First-principles data

SrLa<sub>2</sub>Sc<sub>2</sub>O<sub>7</sub> [No. 139] by r²SCAN -> heat of formation -3.6 eV atom⁻¹
Ca<sub>2</sub>PdGa<sub>3</sub> [No. 69] by r²SCAN -> main component V<sub>zz</sub> of the EFG tensor at Pd 12.3 ×10²¹ V/m², Pd-site field-gradient asymmetry parameter 0.00, unsigned quadrupole coupling constant (QCC) of Pd 196 MHz, highest pure quadrupole resonance frequency of palladium 58.7 MHz
Mg6Ga5N [R-3c] by r²SCAN -> Ga-4s N(E<sub>F</sub>) per eV per Ga atom 0.055, Ga-4p N(E<sub>F</sub>) per eV per Ga atom 0.38, N-2p N(E<sub>F</sub>) per eV per N atom 0.085
TiV<sub>4</sub>Al<sub>5</sub> [No. 123] by r²SCAN -> modulus of rigidity 53.4 GPa, Young's modulus 139 GPa, Poisson's coefficient ν 0.30, crystal density 4.35 g/cm^3, hydrostatic bulk modulus 115 GPa, Ranganathan–Ostoja-Starzewski anisotropy index 28
Ti<sub>2</sub>NbC [No. 12] by r²SCAN (remark: metallic, and in good metals electrons carry most of the heat) -> electronic thermal conductivity from the Wiedemann–Franz law at 300 K 17 W/(m K), K/μ 2.79, longitudinal sound velocity v<sub>L</sub> 6.33 km/s, transverse wave speed c<sub>T</sub> 3.12 km/s, mean acoustic wave velocity 3.50 km/s, Debye temperature (Θ<sub>D</sub>) 429 K, amorphous limit of the lattice thermal conductivity 1.2 W/(m K)
C<sub>6</sub>H<sub>5</sub>FN<sub>2</sub>O [No. 14] by r²SCAN+rVV10 -> electron m* at 15° relative to the c axis 2.2 m0, effective electron mass at 15° to the a* axis 7.0 m0, electron effective mass m<sub>e</sub>* along the b direction 14 m0
AuTe₂Cl [Cmcm] by r²SCAN+rVV10 -> ratio of absorption cross-section to particle volume for a small sphere suspended in water at wavelengths of 400 to 700 nm 16 μm²/μm³, ratio of absorption cross-section to particle volume for a small sphere suspended in water at wavelengths of 700 to 1350 nm 3.1 μm²/μm³
Zr<sub>3</sub>RuCu [No. 63] by r²SCAN -> spectral width of the hyperbolic regime 0.00 eV, absorptive part ε<sub>2</sub> of the interband dielectric function averaged from 800 to 2500 nm 52
KSrSnCl<sub>5</sub> [No. 15] by r²SCAN+rVV10 -> average Bader volume of K 22.1 Å^3, average Bader volume of Sr 19.0 Å^3, average Bader volume of Sn 24.5 Å^3, average Bader volume of Cl 35.4 Å^3
CePt<sub>2</sub>GeSi [No. 129] by r²SCAN -> density of states at the Fermi level 0.61 per eV per atom
MgRu<sub>5</sub>Si<sub>4</sub> [No. 123] by r²SCAN -> interband ε<sub>2</sub> at 0.5 eV 42, interband ε<sub>2</sub> at 0.75 eV 27, interband ε<sub>2</sub> at 1 eV 20, interband ε<sub>2</sub> at 1.25 eV 9.3, interband ε<sub>2</sub> at 1.5 eV 8.6, interband ε<sub>2</sub> at 2 eV 9.0
K<sub>3</sub>TcO<sub>2</sub>(CN)<sub>4</sub> [No. 2] by r²SCAN -> shortest C–N bond length 1.16 Å, shortest Tc–O bond length 1.77 Å, shortest K–N bond length 2.80 Å, shortest K–O bond length 2.80 Å
Na<sub>3</sub>Ni<sub>2</sub>FeO<sub>6</sub> [No. 12] by r²SCAN+U shifted to the HSE06 gap -> calculated absorption edge offset above E<sub>g</sub> 0.18 eV, lowest photon energy with direct absorption coefficient α<sub>dir</sub> ≥ 10 μm⁻¹ 3.41 eV, direct optical absorption coefficient α at λ = 589 nm 0.00 per μm, ideal solar cell efficiency η (thickness L = 0.5 μm, direct absorption) 15.0 %
AgIBr [No. 2] by r²SCAN+rVV10 -> electron DOS mass m<sub>de</sub> 1.2 m0, N<sub>c</sub> at 300 K 3.4e+19 cm^-3, energy difference between the first and second conduction bands 2.23 eV, hole eff. mass 0.74 m0, effective hole mass for density of states calculations 2.0 m0, VB effective density of states at 300 K 6.8e+19 cm^-3
C5H6ClNO5 [P-1] by r²SCAN+rVV10 -> energy offset between the first and second valence bands 0.24 eV
Mg<sub>14</sub>InGa [No. 123] by r²SCAN -> average net Bader charge per Mg atom 0.50 e, average net Bader charge per In atom -3.65 e, average net Bader charge per Ga atom -3.31 e